Computed values

1. Cd3STe2 [Imm2], -3% biaxial strain in the (001) plane: PBEsol energy relative to the unstrained cell 8.256 meV/atom, mean in-plane stress, positive in tension -1.428 GPa
2. Co4Ni [Immm], +1.6% biaxial strain in the (100) plane: EAM (force field) energy relative to the unstrained cell 6.947 meV/atom, mean in-plane stress, positive in tension 6.080 GPa
3. IrWO4 [I41md], -1.6% uniaxial strain along [100]: r2SCAN (remark: doubtful) energy relative to the unstrained cell 3.208 meV/atom
4. ZrTi3O8 [Pm], +1.2% uniaxial strain along [010]: rigid-ion Morse (force field) energy relative to the unstrained cell 1.582 meV/atom, uniaxial stress, positive in tension 3.512 GPa
5. Ba2SiO4 [P21/m], -2.4% biaxial strain in the (100) plane: r2SCAN energy relative to the unstrained cell 6.298 meV/atom, mean in-plane stress, positive in tension -2.190 GPa
6. Rb3SbF6 [R3], +2% biaxial strain in the (0001) plane: SevenNet-l3i5 (machine-learned potential) energy relative to the unstrained cell 2.777 meV/atom, mean in-plane stress, positive in tension 1.003 GPa
7. Ni2AgCu5 [C2/m], +2% biaxial strain in the (010) plane, other dimensions held: PET-OMat-S (machine-learned potential) energy relative to the unstrained cell 9.594 meV/atom, mean in-plane stress, positive in tension 5.922 GPa
8. ordered GaP0.6As0.4 [C2], +2.25% shear strain between [010] and [001]: PET-OMat-S (machine-learned potential) energy relative to the unstrained cell 1.870 meV/atom, shear stress 1.245 GPa
9. HgZn5S5Se [P3m1], -1.6% uniaxial strain along [0001]: LDA energy relative to the unstrained cell 2.059 meV/atom, uniaxial stress, positive in tension -1.953 GPa
10. Zn3CdGa2N2O4 [P1], +0.75% uniaxial strain along [100]: PET-MAD-S 1.6 (machine-learned potential) energy relative to the unstrained cell 0.417 meV/atom, uniaxial stress, positive in tension 1.478 GPa
11. Te [P3121], +5.4% shear strain between [11-20] and [1-100]: PET-MAD-S 1.6+D3(BJ) (machine-learned potential) energy relative to the unstrained cell 2.992 meV/atom, shear stress 0.465 GPa
12. Ta2Co2Al [P4/mbm], -1.5% biaxial strain in the (001) plane: PBEsol (remark: doubtful) energy relative to the unstrained cell 5.151 meV/atom
13. Ag12CuIn3 [P4/mmm], +2.4% uniaxial strain along [110]: PET-OMAD-S (machine-learned potential) energy relative to the unstrained cell 2.030 meV/atom, uniaxial stress, positive in tension 1.376 GPa
14. ordered Hg0.5Zn0.5Se [Cm], +0.75% uniaxial strain along [11-20]: PBEsol (remark: doubtful: it relaxed to a cell whose proportions differ from the given one's by over 8%) energy relative to the unstrained cell 0.206 meV/atom, uniaxial stress, positive in tension 0.377 GPa
15. In2Al2NAs3 [Amm2], +6.75% shear strain between [100] and [001]: r2SCAN-L energy relative to the unstrained cell 12.01 meV/atom, shear stress 2.618 GPa
16. Lu2ZnNi2 [Immm], -4.5% uniaxial strain along [100], other dimensions held: PET-OMat-S (machine-learned potential) energy relative to the unstrained cell 17.57 meV/atom, uniaxial stress, positive in tension -7.242 GPa
17. SrMgZnF6 [P312], -0.5% biaxial strain in the (0001) plane: PET-MAD-S 1.6+D3(BJ) (machine-learned potential) energy relative to the unstrained cell 0.247 meV/atom, mean in-plane stress, positive in tension -0.572 GPa
18. Ag10AlCd [C2/m], -2.25% biaxial strain in the (010) plane: PET-OMAD-S (machine-learned potential) energy relative to the unstrained cell 8.912 meV/atom, mean in-plane stress, positive in tension -3.812 GPa
19. CSi5 [C222], +1.5% biaxial strain in the (010) plane: PET-OMat-S (machine-learned potential) energy relative to the unstrained cell 3.761 meV/atom, mean in-plane stress, positive in tension 2.440 GPa
20. TiSn3S8 [R-3m], +2% biaxial strain in the (11-20) plane: MACE-MPA-0 (machine-learned potential) energy relative to the unstrained cell 5.189 meV/atom, mean in-plane stress, positive in tension 1.717 GPa
21. Y2AuPd3 [P4mm], +1.5% uniaxial strain along [100]: PBEsol energy relative to the unstrained cell 0.802 meV/atom, uniaxial stress, positive in tension 0.905 GPa
22. LaAg2O4 [I41/a], -1.5% biaxial strain in the (001) plane: PBEsol energy relative to the unstrained cell 3.510 meV/atom, mean in-plane stress, positive in tension -2.569 GPa
23. GaAl2P3 [Cc], -2% uniaxial strain along [100]: GFN1-xTB (tight binding) energy relative to the unstrained cell 2.662 meV/atom, uniaxial stress, positive in tension -2.008 GPa
24. Cu4In4Se7S [Imm2], -3.6% uniaxial strain along [010]: PET-OMAD-S (machine-learned potential) energy relative to the unstrained cell 6.183 meV/atom, uniaxial stress, positive in tension -2.300 GPa